Calculated properties

pristine Co(0001), recoil ejection of Co from the surface, outward normal recoil of the highest atom, an Co with 9 Co-Co surface bonds, cell area 0.63 nm², 0 K
functional: r²SCAN
remark: this method missed its lab check on differences between elements' cohesive energies
vertical dissociation energy for removing a neutral cobalt atom at fixed geometry: 5.96 eV

Zr(OH)$_{3}$-OZr(OH)$_{3}$ cluster model of ZrO$_{2}$ at the fourth transition state of its aqueous Zr-O bond cleavage by HF$_{2}$⁻, no further explicit waters, etchant at 1 mol/L, a path on which the metal first binds the new group; at this point: Zr-O breaks
functional: ωB97M-V/SMD//B3LYP-D4
bond order (Wiberg) of the Zr–O linkage to the departing fragment: 0.07
IAO charge on the central Zr atom: 1.81 e
partial charge on the leaving oxygen from intrinsic atomic orbital analysis: -0.86 e

alpha-Al2O3 (R-3c), Mn on Al's site, charge +1, spin 3/2, about C3 symmetry, nucleus: Al with 6 O at 1.83 to 2.02 Å, 2.66 Å from the atom with the most spin
functional: DD-PBE0 on HSE06 geometries
e²qQ/h of ²⁷Al: 4.71 MHz
Voronoi spin population of the atom: 0.002 electrons

N$_{2}$H$_{4}$* → NH$_{2}$NH* + H* over Mo(110) carrying 1.1 PhMe/nm², surface cell area 1.75 nm²
functional: RPBE//rev-vdW-DF2
remark: the clean surface's cell may differ in width
transition-state energy relative to that on the clean surface, both referenced to the gas phase: 0.11 eV

beta-silicon nitride, silicon–oxygen defect pair ($\mathrm{Si_{N}}$–$\mathrm{O_{N}}$), -1 charge state, spin-1/2, at N sites with 3 and 3 Si neighbors at average distances of 1.74 and 1.74 Å respectively, near-C1 symmetry
functional: PBEsol on HSE06 geometries
sum of N atomic spin populations: 0.21 electrons
sum of O atomic spin populations: 0.07 electrons
sum of Si atomic spin populations: 0.72 electrons

bare tetragonal SrTiO3(001), SrO-ended, ordered monolayer of the thiol C10H5F17S (R-SH → RS* + H*, R = 1H,1H,2H,2H-perfluorodecyl, H* on a surface anion), molecular coverage 2.2 nm⁻², 2 per periodic cell
functional: rev-vdW-DF2
number of tail bonds in the gauche conformation: 1 per cell
mean molecule–substrate bond count: 3 per molecule
average F–Sr bond length (molecule–surface): 2.85 Å
average S–Sr bond length (molecule–surface): 3.05 Å

the gas-phase oxidative addition CuI + CH4 → CuH(CH3)I
functional: transition-state theory with Eckart tunneling on CCSD(T)//ωB97X-D3(BJ)
remark: the same calculation in ωB97M-V missed its lab check on rates; a large T1 diagnostic; needs a change of spin, so may be far slower; may be far slower at low pressure; a path in another spin may be far faster; its basis overbinds saddles with such heavy atoms, so the barrier is probably too low
log10 of the high-pressure-limit rate constant (cm³ molecule⁻¹ s⁻¹) for the triplet pathway at 100 °C: -60.2
log10 of the high-pressure-limit rate constant (cm³ molecule⁻¹ s⁻¹) for the triplet pathway at 200 °C: -49.7
log10 of the high-pressure-limit rate constant (cm³ molecule⁻¹ s⁻¹) for the triplet pathway at 300 °C: -42.8
log10 of the high-pressure-limit rate constant (cm³ molecule⁻¹ s⁻¹) for the triplet pathway at 400 °C: -37.9

α-cristobalite SiO2(101) with 4.9 single silanols per nm², band of the bend of OH bonded to Al and Si (one mode per cell) at the reacting site after the step O-SiMe3* + Al2Me6 → O-Al2Me5* + SiMe4 (earlier: SiMe3(NMe2) binds at O-H and loses NMe2 as HNMe2), 1.6 nm² cell
functional: PBEsol
remark: not checked against measurements; the product may have lower forms
surface-normal component of the infrared intensity per cell: 110 km/mol

net deposition reaction ZrI$_{4}$ (g) + 8 SiH$_{3}$Cl (g) -> ZrSi$_{2}$ (s) + 4 SiCl$_{2}$ (g) + 2 SiI$_{2}$ (g) + 12 H$_{2}$ (g)
functional: optB88-vdW//rev-vdW-DF2
remark: this method missed its lab check, putting depositions too far uphill
E$_{elec}$(products) − E$_{elec}$(reactants): 8.25 eV
thermodynamic driving force as ΔG of reaction at 200 °C, each gas at 1 bar: 2.39 eV
thermodynamic driving force as ΔG of reaction at 300 °C, each gas at 1 bar: 1.31 eV
thermodynamic driving force as ΔG of reaction at 400 °C, each gas at 1 bar: 0.21 eV

one germanium atom incorporated on the nickel sublattice of NiSi at 3.3 Å below the Ni/Si-terminated (010) face, shortest axis b, longest axis c
functional: rev-vdW-DF2
remark: this method missed its lab check on pure metals
substitution energy of Ge for Ni relative to solid Ge and ferromagnetic bulk Ni: 3.03 eV
ΔE$_{seg}$ (this site minus the equivalent site at 5.0 Å depth): -0.11 eV

gallium nitride, magnesium–lithium defect pair ($\mathrm{Mg_{Ga}}$–$\mathrm{Li_{Ga}}$), charge -1, spin 1, about Cs symmetry, nucleus: N with 3 Ga at 1.96 Å and 1 Li at 2.27 Å, 3.55 Å from the atom with the most spin
functional: r2SCAN on HSE06 geometries
quadrupolar coupling constant C$_{Q}$ for nitrogen-14: 3.38 MHz
Voronoi spin population of the atom: 0.669 electrons

amorphous multicomponent oxide with In, Ga and Zn cations in a mole ratio of 1:4:1, Ga atom (bonded to 4 O at 1.81 to 1.85 Å), no defects, quench #6
functional: r²SCAN
remark: such values missed their lab check; a learned potential made the glass
⁷¹Ga C_Q: 20.5 MHz
η (EFG): 0.48